We ran ωB97X-D3(BJ) on the complex of Mo(CH$_3$)Cl$_3$ with Al(CH$_3$)$_2$Cl formed when MoCl$_4$ and Al(CH$_3$)$_3$ exchange ligands in the gas phase (spin multiplicity 3) and found that its d(Al–Cl) for the bond formed by the reaction is 2.24 angstrom and its Mayer bond index of the Al-Cl bond that the reaction creates is 0.68. We ran ωB97X-D3(BJ) on TS(AlCl3 + Si2H6 → Al(SiH3)Cl2 + SiH3Cl, gas-phase silylation) (singlet reaction channel) and found that its breaking Al–Cl bond length is 2.27 angstrom, its Mayer bond order of the breaking Al–Cl bond is 0.69, its scissile Si–Si bond length is 2.98 angstrom, its Mayer bond order of the scissile Si–Si bond is 0.21, its r_Al–Si (forming bond) is 2.43 angstrom and its MBO of the forming Al–Si bond is 0.78. When the reactant complex of the gas-phase ligand exchange RuCl2(CO)3 + AlH3 → RuHCl(CO)3 + AlH2Cl (singlet) is calculated with ωB97X-D3(BJ), the d(Al–Cl) for the bond formed by the reaction is 2.39 angstrom and the Mayer bond index of the Al-Cl bond that the reaction creates is 0.48. When the gas-phase reaction Al(CH3CH(CH3)O)(CH3)2 + SiCl(OSiH3)3 → Al(CH3)2Cl + Si(OSiH3)3(OCH(CH3)2) (second reactant: a molecular model of a chloride; surface modeled: silica) is calculated with ωB97X-D3(BJ), the Al-Cl distance (new bond, first product) is 2.11 angstrom, the Al–Cl Mayer bond order in the first product (new bond) is 1.14, the Hirshfeld atomic charge of aluminum in product 1 is 0.58 e, the r(Si–O) for the bond formed in the second product is 1.62 angstrom, the Mayer bond index for the Si-O bond formed in the second product is 1.22 and the q(Si) (Hirshfeld, reaction site, second product) is 0.60 e. When the transition state for the gas-phase ligand-exchange reaction SiH$_2$Cl$_2$ + Al(CH$_3$)$_3$ → SiH$_2$ClCH$_3$ + Al(CH$_3$)$_2$Cl (reaction path with 2S+1 = 1) is calculated with ωB97X-D3(BJ), the r_Al–Cl (forming bond) is 2.25 angstrom and the MBO of the forming Al–Cl bond is 0.67. When the complex of MoO(CH$_3$)Cl$_3$ with Al(CH$_3$)$_2$Cl formed when MoOCl$_4$ and Al(CH$_3$)$_3$ exchange ligands in the gas phase (multiplicity: singlet) is calculated with ωB97X-D3(BJ), the d(Al–Cl) for the bond formed by the reaction is 2.25 angstrom and the Mayer bond index of the Al-Cl bond that the reaction creates is 0.68. We ran ωB97X-D3(BJ) on the ligand-exchange pathway from AlF$_3$ + SiCl$_4$ to AlClF$_2$ + SiCl$_3$F in the gas phase and found that its Al-Cl distance (new bond, first product) is 2.06 angstrom, its Al–Cl Mayer bond order in the first product (new bond) is 1.27, its Hirshfeld atomic charge of aluminum in product 1 is 0.75 e, its r(Si–F) for the bond formed in the second product is 1.58 angstrom, its Mayer bond index for the Si-F bond formed in the second product is 1.18 and its Hirshfeld (stockholder) charge on the second product's Si atom is 0.42 e. We ran ωB97X-D3(BJ) on gaseous AlCl(NHMe)⁺ (singlet, cation of: chloro(methylamido)aluminium) and found that its R_Al–Cl is 2.003 angstrom, its R_Al–N is 1.707 angstrom and its angle Cl-Al-N is 179 deg. We ran PBE0-D3(BJ) on gaseous AlCl2(OMe) and found that its Al-Cl bond distance, center to ligand is 2.079 angstrom, its Al-O bond distance, center to ligand is 1.665 angstrom, its IAO net atomic charge on the central aluminum atom is 1.20 e and its net atomic charge of the central aluminum atom by Bader partitioning is 2.45 e. When the reactant complex of the gas-phase ligand exchange CuCl + Al(N(CH3)2)3 → Cu(N(CH3)2) + Al(N(CH3)2)2Cl (multiplicity: singlet) is calculated with ωB97X-D3(BJ), the d(Al–Cl) for the bond formed by the reaction is 4.21 angstrom and the Mayer bond index of the Al-Cl bond that the reaction creates is 0.02. When gaseous AlCl2(hfac)⁺ (doublet, cation of: dichloro(hexafluoroacetylacetonato)aluminium) is calculated with ωB97X-D3(BJ), the center-to-ligand Al-Cl separation is 2.045 angstrom, the center-to-ligand Al-O separation is 1.916 angstrom, the bond angle ∠(Cl–Al–Cl) is 136 deg, the minimum Cl-Al-O angle is 105 deg, the widest angle at aluminum between Al–Cl and Al–O bonds is 106 deg and the bond angle ∠(O–Al–O) is 90 deg. We ran ωB97X-D3(BJ) on an intermediate in the gas-phase ligand-exchange reaction MoOCl$_3$ + AlI$_3$ → MoOCl$_2$I + AlClI$_2$ (doublet, with both the old and the new bonds) and found that its d(Al–Cl) for the bond formed by the reaction is 2.24 angstrom and its Mayer bond index of the Al-Cl bond that the reaction creates is 0.71. When the product complex of the gas-phase ligand exchange AlCl3 + Al(CH3)3 → Al(CH3)Cl2 + Al(CH3)2Cl (singlet) is calculated with ωB97X-D3(BJ), the d(Al–Cl) for the bond formed by the reaction is 2.31 angstrom and the Mayer bond index of the Al-Cl bond that the reaction creates is 0.59. We ran ωB97X-D3(BJ) on gaseous AlCl2(NEt2)⁻ (doublet, anion of: dichloro(diethylamido)aluminium) and found that its center-to-ligand Al-Cl separation is 2.213 angstrom, its R_Al–N is 1.832 angstrom, its bond angle ∠(Cl–Al–Cl) is 109 deg and its angle Cl-Al-N is 107 deg. We ran ωB97X-D3(BJ) on gaseous AlCl2(AsH3) (name: (arsine)dichloroaluminium) and found that its center-to-ligand Al-Cl separation is 2.137 angstrom, its R_Al–As is 2.588 angstrom, its minimum As-Al-Cl angle is 94 deg, its widest angle at aluminum between Al–As and Al–Cl bonds is 95 deg and its bond angle ∠(Cl–Al–Cl) is 115 deg. We ran ωB97X-D3(BJ) on the product complex of the gas-phase ligand exchange GeCl4 + AlI3 → GeCl3I + AlClI2 (singlet) and found that its d(Al–Cl) for the bond formed by the reaction is 2.10 angstrom and its Mayer bond index of the Al-Cl bond that the reaction creates is 1.16.